Computed values

Formula	Symmetry	Case	Theory	Remark	Result
V6RhCo	No. 200	neutral point defect Vac_Co, 32-atom cell, chemical potentials of the pure elements	r²SCAN	-	E_f 3.81 eV
Mg4ZrZn5	No. 123	(110)-oriented surface, film 9.1 angstroms in thickness	WC	-	WF 3.86 eV
SnGe12Si3	No. 156	neutral point defect V_Ge (site 11 of 12), 64-atom cell, chemical potentials of the pure elements	SG4	doubtful: it includes the strain energy of another functional's geometry	E_f 2.30 eV
Au2Ni3Sn2	No. 166	(10-11)-oriented surface, film 11.0 angstroms in thickness	GGA-PBEsol	-	calculated electronic band gap 0.00 eV
Mg4SnSiO8	No. 156	neutral point defect V_Mg (site 2 of 2), 42 atoms/cell	PBEsol+SOC	-	net spin magnetic moment per cell 2 μ_B; max. atomic spin moment ms 0.382 μ_B; maximum absolute m_orb over all atomic sites 0.004 μ_B
MgAl2S4	I-42m	-	DFT-LDA	-	average electron effective mass 0.42 m0
TaOBr2I	No. 12	-	HSE06+D3(BJ)	doubtful: it includes the strain energy of another functional's geometry	E_form -1.61 eV/atom
In2Se	No. 63	(001)-oriented surface, film 6.0 angstroms in thickness	DFT-LDA	doubtful	WF 3.70 eV